Calculated properties

## reaction CoO₂(g) + e⁻ → CoO⁺(g) + O⁻(g) + e⁻
PBE0-D3(BJ)//ωB97X-D3(BJ) results
remark: not checked against measurements; a ground state's spin is unsure
thermochemical reaction threshold ΔE(0 K): 10.72 eV

## reaction SiH₂ClBr(g) + e⁻ → SiHClBr(g) + H⁻(g)
B2GP-PLYP-D3(BJ)//ωB97X-D3(BJ) results
remark: not checked against measurements
thermochemical reaction threshold ΔE(0 K): 3.24 eV